Calculated properties

According to LDA, Nb2CAl MAX phase has a DOS within ~0.4 eV of E_F of 0.366 states/eV per atom.